Calculated properties

Formula & Symmetry & Theory & Calculated E_gap [eV] \\
\hline
Cu16NiFe7Sn8Se32 & Cm & DFT-r2SCAN & 0.2 \\